DFT results

Ag5 Sn1 (space group R32) by MVS => density of states within about 0.4 eV of the Fermi energy 0.272 states/eV per atom
Ca1 N2 Sr1 Zn1 (space group I4mm) by SevenNet-0 (machine-learned potential) => cell volume per atom 18 Å^3/atom
Ni1 Pt2 Si3 Ti3(11-20) surface (space group P3m1), film 8.1 angstroms in thickness by HSE => theoretical min. direct gap 0.408 eV
Al1 Ca1 Mg1 Zn2(100) surface (space group I-4m2), film 8.4 angstroms in thickness by r²SCAN => work function 3.5 eV
Cr1 O4 Sc1 Zn1 (space group Imma), neutral scandium-on-zinc antisite, 28-atom cell, μi = μi(pure element) by HSE (remark: doubtful: it includes the strain energy of another functional's geometry) => defect formation enthalpy ΔHf -2.4 eV
Ge1 Ti3(100) surface (space group Cmcm), film 9.0 angstroms in thickness by DFT-LDA => theoretical band gap 0.0 eV
Cd1 Na1 Te2 Tl1 (space group C2/m) by HSE => theoretical max. energy gap near EF 1.653 eV, theoretical highest occupied to lowest unoccupied eigenvalue gap 1.653 eV
TiNi4Al5 (space group P4/mmm), Co substituting for Ni (site 2 of 2), 1 in 16 by GGA-PBEsol => density of states within about 0.4 eV of the Fermi energy 0.539 states/eV per atom
Cu1 Ge2 La1 Ni1(100) surface (space group P4/nmm), film 8.4 angstroms in thickness by r²SCAN => nearest-neighbor distance averaged over all atoms 2.538 Å, slab thickness between the outermost nuclei 6.591 Å, shortest interatomic distance d_min 2.354 Å
Cs4H2FBr (space group Pmmm) by MS2 (remark: doubtful) => harmonic mean of the directional hole effective masses 0.998 m0
Ag3 O1 (space group P-31m), neutral vacancy on the oxygen sublattice, in the oxygen-rich limit, using a cell of 24 atoms by DFT-LDA (remark: doubtful: it includes the strain energy of another functional's geometry) => defect formation enthalpy ΔHf 1.1 eV
Cu1 F4 Sr1 (space group I4/mcm), lithium replacing copper, 1 out of 4 by r²SCAN => largest local magnetic moment (spin contribution) 0.675 μB
ThCr2Si2-type HoFe2Si2(100) surface, film 3.9 angstroms in thickness by r²SCAN (remark: doubtful: the cell isn't fully relaxed) => density of states within about 0.2 eV of the Fermi energy 0.878 states/eV per atom, spin polarization near the Fermi level -39.46 %, largest local magnetic moment (spin contribution) 3.775 μB
Mg1 Sn4 Te5 (space group R-3m) by HSE03 => theoretical band gap 0.2 eV
Sc6Ru5Co (space group Immm), (001) surface, 6.7 Å film by HSE => work function 4.3 eV
chalcopyrite zinc tin nitride(110) surface (space group I-42d), film 10.0 angstroms in thickness by r²SCAN => surface energy 1.7 J m⁻²